Computed values

ZnGe(PO4)2 (C2/m), absolute temperature 300 K / r2SCAN / lattice thermal conductivity (a): 3.6 W/(m K) / lattice thermal conductivity (c): 2.2 W/(m K)
Cu3MnTe2S2 (Cmm2) / r²SCAN + spin-orbit coupling / orbital moments (spins along b, Te): 0.036 μB / orbital moments (spins along b, S): -0.009 μB / orbital moments (spins along a, Mn): -0.011 μB / orbital moments (spins along a, Te): 0.029 μB / orbital moments (spins along a, S): -0.014 μB
EuHgSnS4 (Ama2) / r²SCAN+rVV10 / field gradient Vzz (Hg): -28.4 ×10²¹ V/m² / field gradient's asymmetry (Hg): 0.68
Y6Pd2Si (P-62m) / r2SCAN / field gradient Vzz (Pd): -4.24 ×10²¹ V/m² / quadrupole coupling size (Pd): 67.7 MHz / highest NQR line (Pd): 20.3 MHz / field gradient Vzz (Si): -1.34 ×10²¹ V/m²
SrFeF5 (Immm) / r²SCAN + spin-orbit coupling / orbital moments (spins along [−0.14 1 0], Fe): 0.012 μB / orbital moments (spins along c, Fe): 0.010 μB
skutterudite CeFe4P12, absolute temperature 300 K / r2SCAN / lattice thermal conductivity: 21 W/(m K) / lattice thermal conductivity in 100 nm grains: 12 W/(m K) / lattice thermal diffusivity: 8.3 mm²/s; vs lab value: thermal conductivity = 14 W/(m K) (filled skutterudite, 298 K)
Ga2AsP–amorphous aluminum nitride interface / r²SCAN with hybrid band edges (remark: a learned potential made the glass; this method failed its lab check) / electron barrier: 0.489 eV
Ca2IrPd3As4 (P-4m2), 193Ir Mössbauer resonance / r2SCAN / quadrupole splitting (Ir): -1.68 mm/s / field gradient Vzz (Ir): -10.9 ×10²¹ V/m² / field gradient's asymmetry (Ir): 0.00